Calculated properties

crystal; case; method; remark; TS energy relative to separated reactants [eV]; activation energy Ea referenced to the adsorbed state [eV]
clean W(110); "reaction Hf(MeCp)2Me2 → Hf(MeCp)Me2* + MeCp* (Hf(MeCp)2Me2 = dimethylbis(methylcyclopentadienyl)hafnium) at a full inhibitor layer of acetylacetone (enol) (bound by Hacac → C5H7O2* + ½ H2; 2.7 per nm²), 1.48 nm² surface unit cell"; optB88-vdW//r2SCAN+rVV10; "not checked against measurements; from a constrained structure, not a true saddle; the inhibitors move aside, over an unknown barrier"; 6.89; 7.74